With rMGGAC, we obtain for the Fe-Al compound Fe<sub>2</sub>Al (P-3m1) a magnetic moment of 1.7 μ_B/atom. With HSE06+D3, we obtain for SiCl3 (R-3) (-2.4% biaxial strain in the (0001) plane) a mean atomic volume of 30 Å^3/atom.